Simulation summary

Compound & Symmetry & Theory & Absorption cross section per unit volume of a small sphere in water from 400 to 700 nm [μm²/μm³] & Absorption cross section per unit volume of a small sphere in water from 700 to 1350 nm [μm²/μm³] \\
\hline
Mo$_3$W$_4$V & Immm & r²SCAN & 10 & 4.2 \\
PdRhSi & F$\bar{4}$3m & r²SCAN & 20 & 6.5 \\
ZrNbNiP & P21/m & r²SCAN & 12 & 5.2 \\
Mo$_3$HoB$_7$ & Pnma & r²SCAN & 12 & 4.3 \\
Zn$_{24}$Sc$_5$ & I$\bar{4}$3m & r²SCAN & 12 & 3.9 \\
LaScRuGe2 & I-4m2 & r²SCAN & 13 & 4.8 \\
TiMoP2 & P-3m1 & r²SCAN & 14 & 4.2 \\
In$_2$Pt$_3$Pd$_2$ & C2/m & r²SCAN & 20 & 5.1 \\
Sn$_2$AuMn & P$\bar{3}$m1 & r²SCAN & 13 & 3.3 \\
Pt$_5$HfSb & P4/mmm & r²SCAN & 8.5 & 4.2 \\
GaCu$_3$S$_4$ & I$\bar{4}$2m & r²SCAN & 8.0 & 38 \\
IrZrAs & Imm2 & r²SCAN & 10 & 5.2 \\
Au$_3$Ag$_2$Pd$_3$ & Immm & r²SCAN & 21 & 5.1 \\
Al$_2$Au$_2$AgMgY$_3$ & Amm2 & r²SCAN & 18 & 5.2 \\
ordered Sc$_3$PTe$_{0.5}$Se$_{1.5}$ & C2/m & r²SCAN & 13 & 17 \\
CaCo2Ga5 & Immm & r²SCAN & 17 & 5.6 \\
In$_4$RuY & Pmma & r²SCAN & 13 & 3.6 \\
SnInPt$_4$Ba$_2$ & P$\bar{3}$m1 & r²SCAN & 27 & 5.3 \\
AlCuZr$_2$ & P4/mmm & r²SCAN & 17 & 4.6 \\
PdMg$_4$Y & Pmma & r²SCAN & 22 & 4.6 \\
HfZrAu6 & C2/m & r²SCAN & 19 & 6.0 \\
ZnMg$_5$La$_6$ & Cmmm & r²SCAN & 20 & 4.7 \\
YPdTl & P-62m & r²SCAN & 15 & 6.0 \\
YSc2Al3 & P4/mmm & r²SCAN & 13 & 3.3 \\
Pt$_2$W & Cmcm & r²SCAN & 6.7 & 3.2 \\
Ba3Zn2As2P2 & C2/m & r2SCAN+rVV10 & 6.6 & 1.1 \\
NbRu$_2$Ge & I4/mmm & r²SCAN & 5.3 & 3.0 \\
ZrHf$_4$Sc$_3$ & Pmm2 & r²SCAN & 14 & 6.1 \\
Sc2HfNi4Ge4 & Immm & r²SCAN & 14 & 4.9 \\
Bi$_8$Pd$_4$Ca$_3$ & Pbam & r2SCAN+rVV10 & 21 & 4.7 \\
AlGaY$_2$Ge & Pmmn & r²SCAN & 18 & 6.0 \\
ordered LaIn$_{0.5}$Ga$_2$Al$_{1.5}$ & P$\bar{4}$m2 & r²SCAN & 11 & 3.7 \\